{"formula": "hexagonal tungsten carbide", "sg": "P-6m2", "case": "unsupported nanowire of diameter 0.85 nm with its axis along [2-1-10], made, 16 atoms per repeat, as W8C8, 300 K, current along the wire", "xc": "PBEsol + non-self-consistent spin-orbit coupling on rescaled r2SCAN geometries", "remark": "not checked against measurements; functionals differ widely on its moments; its moments gain little, and may vanish with more k-points; run without spin, though it may be magnetic", "ballistic Landauer conductance at μ − EF = -0.2 eV [G₀]": 4.55, "ballistic Landauer conductance at μ − EF = -0.1 eV [G₀]": 5.58, "ballistic Landauer conductance at μ − EF = +0.1 eV [G₀]": 5.42, "ballistic Landauer conductance at μ − EF = +0.2 eV [G₀]": 6.69}
{"formula": "tetragonal ditantalum silicide", "sg": "I4/mcm", "case": "point defect Ta(i)", "xc": "PBEsol + transition-state theory with r2SCAN vibrations", "remark": "the same calculation in r2SCAN missed its lab check on diffusion in compounds; its lowest form is Ta on Si's site plus Si interstitial", "log10 of the defect diffusivity in the basal plane in cm²/s at 300 °C": -13.8}
{"formula": "single Rh adatom on Rh(111) with 25% of the surface-layer atoms replaced by Ag", "xc": "transition-state theory on RPBE with PBEsol's prefactor", "remark": "not checked against measurements; functionals disagree on its spin; the added element's arrangement is assumed", "single-path hopping rate in the most favourable direction at 25 °C [s⁻¹]": 0.0012, "single-path hopping rate in the most favourable direction at 100 °C [s⁻¹]": 1.4, "single-path hopping rate in the most favourable direction at 250 °C [s⁻¹]": 4400, "single-path hopping rate in the most favourable direction at 400 °C [s⁻¹]": 380000}
{"formula": "the reaction SiBr3I* → SiBr3* + I* on Si-terminated ZrSi2(021) (axes c < a < b)", "xc": "RPBE//rev-vdW-DF2", "remark": "the saddle is mainly another motion than the bond's breaking", "energy of the activated complex relative to the reactant in the gas phase [eV]": 0.32}
{"formula": "a-InGaZnO (In:Ga:Zn = 1:1:2)", "case": "In atom (with a share of the trapped electrons; neighbours O at 2.15, 2.16 and 2.24 Å; nearest metal In at 2.87 Å; 3.95 Å from the defect) at interstitial H (charge -1; as a hydroxyl; nearest metals Zn at 2.5 Å, Zn at 2.6 Å, Ga at 2.9 Å, In at 3.4 Å and Ga at 3.5 Å)", "xc": "DFT-r2SCAN", "remark": "such values missed their lab check, which had only other elements; a learned potential made the glass; metals trap two of the electrons, and in HSE06 such forms are almost never as stable as charge +1; the sign means little, as η is near 1", "nuclear quadrupole interaction constant C_Q(¹¹⁵In) [MHz]": -280, "electric field gradient asymmetry parameter": 0.94}
{"formula": "gas-phase dissociation GaMe2(acac) → GaMe2 + acac", "case": "acac: acetylacetonato", "xc": "PBE0-D3(BJ)//ωB97X-D3(BJ)", "remark": "not checked against measurements", "dissociation energy at 0 K [eV]": 4.57}
{"formula": "interstitial H near the interface of amorphous Al2O3 on bixbyite In2O3(001)", "case": "4.9 Å into the amorphous Al2O3 from interface 2, bonded to 1 O at charge +1, bonded to 2 Al at charge -1", "xc": "DFT-HSE06", "remark": "one site in one model; this method missed its lab check", "effective U for charge state 0 [eV]": -3.03}
{"formula": "vacuum-separated ZrO2 (100) slab containing 6 cation layers and constructed from the monoclinic structure (space group P21/c)", "case": "1×2 cell, bare", "xc": "one-shot HSE06 on r2SCAN+rVV10 orbitals and geometries", "remark": "this method missed its lab check; the k-mesh can miss a band edge", "mean bulk-based ionization potential (IP) of the top and bottom surfaces [eV]": 8.51}
{"formula": "free-standing β-Ga2O3 (001) slab (C2/m phase) with 6 cation layers", "case": "indexed on a 12.2 × 3.0 × 5.8 Å cell, 2×1 cell, with 2 HCl taken up on each face per 37 Å² cell", "xc": "one-shot HSE06 on r2SCAN+rVV10 orbitals and geometries", "remark": "not checked against measurements; sensitive to the arrangement of H; the k-mesh can miss a band edge", "ionization energy averaged over both surfaces [eV]": 7.38, "mean of the top- and bottom-surface EAs [eV]": 4.54, "calculated bandgap energy (counting any surface states) [eV]": 2.9}
{"formula": "clean (110)-oriented RuAl surface", "case": "surface Ru atom (bonded to 6 Al and 4 Ru, and to C of the adsorbate; 0.1 Å above the adsorbate-free surface's top heavy atom; one of 2 alike) beside intact adsorbed CH2, coverage 1.00 per nm²", "xc": "PBEsol ΔSCF on r2SCAN+rVV10 geometries", "remark": "its lab check passed, but had no case like this", "Ru 3d5/2 chemical shift referenced to the substrate's own Ru 3d5/2 line [eV]": 0.27}
{"formula": "a-InGaZnO (In:Ga:Zn = 2:1:3)", "case": "O atom (neighbours Zn at 1.94 Å (which has 4 O), Zn at 2.02 Å (4 O), In at 2.05 Å (5 O); 2.37 Å from the defect) at interstitial H (charge -1; as H on metal; nearest metals Zn at 1.6 Å, Zn at 1.9 Å, Zn at 2.1 Å, Zn at 2.3 Å and Zn at 3.0 Å)", "xc": "HSE06 on r2SCAN geometries", "remark": "such values missed their lab check; a learned potential made the glass; usually not the lowest form at this charge", "¹⁷O quadrupolar coupling constant C_Q [MHz]": 3.94, "electric field gradient asymmetry parameter": 0.18}
{"formula": "α-cristobalite SiO2(101) with 4.9 single silanols per nm²", "case": "reacted Ga(NMe2)3 (turned into C6H19GaN3 (with H from the slab, on O)), coverage 0.61 per nm²", "xc": "r2SCAN on r2SCAN+rVV10 geometries", "remark": "other products may be lower", "vacuum-level shift upon adsorption (vs. the adsorbate-free surface) [eV]": -0.80}
{"formula": "isolated Mn atom on substrate-free 1T-HfS2 single layer with a cross-layer S vacancy pair on nearest-neighbour top and bottom sites", "xc": "r2SCAN+rVV10", "remark": "this method missed its lab check", "E_ads at the most favorable site, referenced to the isolated atom, positive for binding [eV]": 2.94, "energy at the penetration transition state, referenced to the free atom [eV]": -1.17, "energy at the most stable site relative to bulk Mn [eV]": 0.52, "energy change on moving one Mn atom from the bulk to the transition state for crossing the sheet [eV]": 2.28, "energy change from an adatom on the pristine sheet to the most stable site [eV]": -0.62, "energy difference between the penetration transition state and an adatom on the pristine sheet, positive if the transition state is higher [eV]": 1.15}
{"formula": "rutile (titanium dioxide)", "case": "point defect Ag(Ti)", "xc": "DFT-HSE06", "d_min(Ag–O), q = +1 [Å]": 1.97, "displacement of Ag from the lattice site in charge state +1 [Å]": 0.01, "d_min(Ag–O), q = 0 [Å]": 2.00, "displacement of Ag from the lattice site in charge state 0 [Å]": 0.00, "d_min(Ag–O), q = -1 [Å]": 2.09, "displacement of Ag from the lattice site in charge state -1 [Å]": 0.00}
{"formula": "a-InGaZnO (In:Ga:Zn = 2:3:1)", "case": "O atom (bonded to 1 In and 2 Ga; 3.67 Å from the defect) at interstitial H (charge -1; as a hydroxyl; nearest metals Ga at 2.4 Å, In at 2.6 Å, Ga at 2.6 Å, In at 3.0 Å and Zn at 3.1 Å)", "xc": "LAK on r2SCAN geometries", "remark": "such values missed their lab check; a learned potential made the glass; metals trap two of the electrons, and in HSE06 such forms are almost never as stable as charge +1", "¹⁷O quadrupolar coupling constant C_Q [MHz]": 5.06}
{"formula": "H-terminated Si(111) (one H per surface Si atom)", "case": "etch step (*Si)3Si• + CH3Cl(g) → (*Si)3SiCl + CH3(g) (the dangling bond taking Cl from CH3Cl), 1.15 nm² cell", "xc": "r2SCAN+rVV10", "remark": "this method missed its lab check on barriers; semilocal DFT tends to lower or remove radicals' barriers", "energy barrier from the adsorbed reactants to the transition state [eV]": 0.25, "ΔE‡ measured from the separated reactants [eV]": 0.04, "backward barrier from the surface-bound products [eV]": 0.73, "effective activation energy Ea,eff (largest rise from any state to any subsequent state, desorption included) [eV]": 0.25}
{"formula": "normal O site near the interface of an amorphous SiO2 film on amorphous InGaZnO4", "case": "2.2 Å into the amorphous InGaZnO4 from interface 2, total charge +1, reaction: O-H → H on another O, sought towards the channel's middle", "xc": "DFT-r2SCAN", "remark": "one path at one site in one model; the products have a lower arrangement; not checked against measurements", "barrier height for the reverse reaction [eV]": 0.45, "reaction energy [eV]": 0.20}
{"formula": "CO2 adsorbate on the Al/Ni-terminated NiAl(110) facet", "xc": "r2SCAN+rVV10//rev-vdW-DF2", "remark": "the same calculation in rev-vdW-DF2 missed its lab check", "E_ads (negative if bound) [eV]": -0.89, "formation energy referenced to gas-phase H2O, CH4 and H2 [eV]": 1.44}
{"formula": "o-Hf0.5Zr0.5O2 (Pca2₁, polar)", "case": "(001) film at -1% biaxial strain, one quasi-random Hf16Zr16O64 cell, single domain, axis 1 the long one and 3 along the polarization as counted from fluorite", "xc": "DFT (LDA)", "remark": "not checked against measurements", "piezoelectric modulus e33 [C/m²]": -1.34, "piezoelectric modulus e31 [C/m²]": -0.93, "piezoelectric modulus e32 [C/m²]": -1.54, "piezoelectric modulus e15 [C/m²]": -0.08, "piezoelectric modulus e24 [C/m²]": 0.81}
{"formula": "Langmuir–Hinshelwood step H2* + F* → HF* + H* on Al/Rh-terminated RhAl(110)", "xc": "RPBE//rev-vdW-DF2", "remark": "not checked against measurements", "reaction energy at infinite separation of the adsorbed species [eV]": 0.46}
{"formula": "intermediate in the aqueous cleavage of the Si-Ge bond of Si(OSiH3)(GeH3)2-GeH3 (a cluster model of SiGe under its native oxide) by water", "case": "3 further explicit waters, in pure water, direct path with no adduct; at this point: with the bond broken and a new group on the center", "xc": "ωB97M-V/SMD//B3LYP-D4", "IAO charge on the central Si atom [e]": 1.10, "partial charge on the leaving germanium from intrinsic atomic orbital analysis [e]": -0.34}
{"formula": "uncovered Cu(111) compared with a SiOCH surrogate, methylated amorphous SiO2 carrying 2.8 Si-bound CH3 and 1.4 OH per nm²", "case": "initial uptake of bis(ethylcyclopentadienyl)ruthenium after the inhibitor pivalic acid (100 Pa; a full layer wherever it stays), precursor at 10 Pa", "xc": "transition-state theory on r2SCAN+rVV10 (no better than guessing on published processes)", "remark": "this method missed its lab check on sticking probabilities; first steps on ideal surfaces, not a film's selectivity; one patch of a glass that a learned potential made; the slab may have a lower form; this approach missed its lab check on selectivity; uptake on Cu(111) is rough; uptake on SiOCH may be too high", "log10 of the ratio of the uptake rate on Cu(111) to that on SiOCH at 250 °C": 0.8, "log10 of the ratio of the uptake rate on Cu(111) to that on SiOCH at 350 °C": 3.9}
{"formula": "pristine W(110)", "case": "surface W atom (bonded to 10 W, and to 3 C of the adsorbate; level with the adsorbate-free surface's top heavy atom) beside reacted thiophene (split into C4H4 (on W) and S (on W)), coverage 0.88 per nm²", "xc": "PBEsol ΔSCF on r2SCAN+rVV10 geometries", "remark": "its lab check passed, but had no case like this; other products may be lower", "Fermi-referenced W 4f7/2 XPS binding energy calibrated to a single measured peak [eV]": 31.21, "W 4f7/2 chemical shift referenced to the substrate's own W 4f7/2 line [eV]": -0.18}
{"formula": "formation of CHNH* and H* from adsorbed CH2NH on (010)-oriented ScSi with Sc/Si surface termination (Miller indices for c < a < b)", "xc": "RPBE//rev-vdW-DF2", "remark": "not checked against measurements", "reaction energy at infinite separation of the adsorbed species [eV]": 0.19}